First-principles data

formula  symmetry  case  method  remark  result
PtS-type platinum monoxide  -  -  r²SCAN with spin–orbit coupling  The undoped crystal's own electrons and holes change the coefficient by 10 μV/K or more up to 10²⁰ per cm³ at 300 K, up to 10²¹ at 600 K and up to 10²¹ at 900 K, and the second set's often at heavier doping and lower temperature too. Those values hang on the overlap, and on giving electrons and holes the same relaxation time. r2SCAN can close a real gap  undoped Seebeck coefficient at 300 K 19 μV K⁻¹; undoped Seebeck coefficient at 600 K 49 μV K⁻¹; undoped Seebeck coefficient at 900 K 54 μV K⁻¹
strontium dodecahydro-closo-dodecaborate  P31c  conduction electrons  HSE06 with spin–orbit coupling  -  thermopower at 600 K for a doping level of 1e+18 cm⁻³ -741 μV K⁻¹; thermopower at 600 K for a doping level of 1e+19 cm⁻³ -543 μV K⁻¹; thermopower at 600 K for a doping level of 1e+20 cm⁻³ -351 μV K⁻¹; thermopower at 600 K for a doping level of 1e+21 cm⁻³ -185 μV K⁻¹
Sr$_3$Ga$_3$Ge$_2$TaO$_{14}$  P321  -  r2SCAN meta-GGA  -  Ta c-axis RMS displacement at 298 K 0.062 Å; rms thermal displacement of Ta atoms normal to the c axis at 298 K 0.073 Å; O c-axis RMS displacement at 298 K 0.089 Å; rms thermal displacement of O atoms normal to the c axis at 298 K 0.102 Å
manganochromite (manganese chromite)  -  -  r²SCAN+U  -  mean on-site interatomic force constant (IFC) for Mn 171 N/m; mean on-site interatomic force constant (IFC) for Cr 377 N/m; mean on-site interatomic force constant (IFC) for O 232 N/m